Computed values

Formula  Space group  System  Method  Remark  Result
tetragonal intermetallic WRhPt  No. 107  (100) facet, 4.1 Å film  SevenNet-l3i5 (machine-learned potential)  -  specific surface energy 2.66 J/m2
intermetallic Fe₃CoNi  -  (11-20) film, about 7 Å thick, with Ru for the outermost Fe  GGA-PBEsol  doubtful  density of states within about 0.2 eV of the Fermi energy 1.445 states/eV per atom; electron spin polarization in an energy window around EF -8.28 %; maximum atom-resolved spin moment 2.346 Bohr magnetons
tetragonal intermetallic LaYPd₂  No. 123  point defect Ag(Pd), 1 in 16  r2SCAN meta-GGA  -  density of states within about 0.4 eV of the Fermi energy 0.748 states/eV per atom
rhombohedral MgPb₃SnS₅ (magnesium lead tin sulfide)  No. 160  -  SCAN  doubtful: it includes the strain energy of another functional's geometry  formation energy -0.75 eV atom⁻¹
hexagonal TiTa₂AlC₂ (titanium tantalum aluminum carbide)  No. 194  point defect Sn(Al), 1 in 8  r2SCAN meta-GGA  -  density of states within about 0.4 eV of the Fermi energy 0.278 states/eV per atom
cubic intermetallic LiTaIrAl  No. 216  -  vdW-DF-C09  -  theoretical electronic band gap 0.41 eV
monoclinic Pb₂Mg₂S₃Se  No. 6  point defect Cl(S) (site 3 of 3), 1 in 12  TM  -  energy of substitution 0.16 eV
cubic intermetallic ScMnRh₂  No. 225  -  r2SCAN meta-GGA  -  frequency of the lowest Γ-point optical mode (negative values denote imaginary frequencies) 167.6 cm-1
rhombohedral intermetallic LaRu₂NiGa₄  No. 166  (101̄0) facet, 6.0 Å film  HSE12s  doubtful: it includes the strain energy of another functional's geometry  specific surface energy 1.68 J/m2
tetragonal intermetallic TiVMo₆  No. 123  -  r2SCAN meta-GGA  -  density of states within about 0.4 eV of the Fermi energy 0.621 states/eV per atom
rhombohedral intermetallic CaScAu₄Al₂  No. 166  point defect Si(Al), 1 in 8  GGA-PBEsol  doubtful  energy of substitution 0.77 eV
rhombohedral intermetallic NiAg₂Cu₄  No. 160  (112̄0) facet, 4.0 Å film  WC  -  net magnetic moment μ 0.08 Bohr magnetons per atom
GaTi₂C MAX phase  -  point defect Cl(C), 1 in 8  r2SCAN meta-GGA  -  a 3.098 Å; unit-cell edge length c 13.35 Å; mean dopant-site bond length (CN = 6) 2.286 Å; ΔV_atom/V_atom 1.903 %
monoclinic Ti₁₀CuSb₅ (titanium copper antimonide)  No. 5  point defect v(Ti)⁰ (6-fold site), 32-atom cell, from the pure elements  vdW-DF-cx  doubtful: it includes the strain energy of another functional's geometry  energy of formation 1.75 eV
TiMo3  Fm-3m  (110) surface, 8.8 Å film  HSE06 hybrid DFT  -  theoretical electronic band gap 0.00 eV
monoclinic intermetallic Ca₂AgCu₂  No. 15  (010) facet, 5.6 Å film  r2SCAN meta-GGA  -  specific surface energy 0.83 J/m2
tetragonal Rb₂CdF₄ (rubidium cadmium fluoride)  No. 139  -  r2SCAN+rVV10  -  electron band mass 0.50 m₀
tetragonal ZnV₂O₄ (zinc vanadium oxide)  No. 141  point defect Pb(V), 1 in 8  DFT-LDA  doubtful: it includes the strain energy of another functional's geometry  energy of substitution 3.76 eV
tetragonal intermetallic Pt₃Al  No. 140  -  DFT-LDA  -  density of states within about 0.4 eV of the Fermi energy 0.490 states/eV per atom
Mg4CuGa  C2/c  -  HSE06 hybrid DFT  -  density of states within about 0.4 eV of the Fermi energy 0.319 states/eV per atom
TiPdIn  P63/mmc  -  r2SCAN meta-GGA  -  a 4.642 Å; unit-cell edge length c 5.543 Å
tetragonal ZrZn₂Sb (zirconium zinc antimonide)  No. 119  -  GGA-PBEsol  -  C13 57.06 GPa; C33 203.1 GPa; C44 73.77 GPa; Hill-averaged Poisson ratio 0.238; polycrystalline P-wave velocity 4.962 km/s; polycrystalline transverse sound velocity 2.911 km/s
tetragonal AlGaCu₂Pd₂Zr₂  No. 115  point defect In(Pd), 25% In  GGA-PBEsol  -  density of states within about 0.4 eV of the Fermi energy 0.334 states/eV per atom
orthorhombic intermetallic MgScGa  No. 62  (100) facet, 13.0 Å film  TM  -  density of states within about 0.2 eV of the Fermi energy 0.546 states/eV per atom